At the DFT (PBEsol) level, MnFe2Pt2Ni in P4/mmm (remark: not the ground state) shows a net magnetization of 1.7 μB/atom.